DFT results

r²SCAN gives the Sn2AgSe3 (010) surface (Immm) (11.4 Å film) an average DOS within approximately ±0.2 eV of the Fermi level of 0.282 states/eV per atom.
GGA-PBEsol gives the TiZrN (010) surface (C2/m) (6.3 Å film) an average DOS within approximately ±0.2 eV of the Fermi level of 0.959 states/eV per atom.
vdW-DF2 gives Cu substituting for Ni (next to 1 Pd and 6 Te) in CoPdNi2Te6 (R3) (1 in 6) (remark: doubtful: it includes the strain energy of another functional's geometry) a substitution energy of 0.05 eV.
vdW-DF-cx predicts that CaPtSi (P213) has an average DOS within approximately ±0.4 eV of the Fermi level of 0.320 states/eV per atom.
LDA predicts that a B_C center (next to 4 Ge) in SnGe5C2 (Cm) (1 in 8) has an average DOS within approximately ±0.4 eV of the Fermi level of 0.082 states/eV per atom.
LDA predicts that a Li_Mg center in MgCa3O4 (Pmmm) (1 in 4) (remark: doubtful) has a total spin magnetic moment of the cell of 0.278 Bohr magnetons and a largest single-site spin moment (m_max) of 0.029 Bohr magnetons.
PET-OMat-S (machine-learned potential) gives a neutral Y vacancy (next to 3 Ca, 12 Mg and 1 Y) in CaMg8Y3 (P3m1) (36-atom cell, from the pure elements) an E_form of 1.25 eV.
MS1 gives a neutral Se-on-Sb antisite in a sheet of Bi4Sb2SeTe8 (30-atom cell, from the pure elements) (remark: doubtful: it includes the strain energy of another functional's geometry) an E_form of 1.09 eV.